First-principles data

the reaction Ru(CH2CHCHCH2)(PhEt)* → Ru(PhEt)* + CH2CHCHCH2* on Ru(0001) precovered with 7.5 O per nm² (1.59 nm² cell, PhEt: ethylbenzene) was studied in rev-vdW-DF2 (remark: the barrier may be far too high, as the path may not begin at the reactant's lowest pose; DFT didn't follow the whole path; the saddle is mainly another motion than the bond's breaking), where its Ru-C separation at the saddle point for the dissociating bond equals 3.32 Å, its modulus of the imaginary harmonic frequency of the transition structure on a rigid slab equals 26 cm-1, its total net Bader charge of the adsorbed species in the TS geometry equals 0.21 e and its ΔZPE‡ (forward) equals -0.06 eV.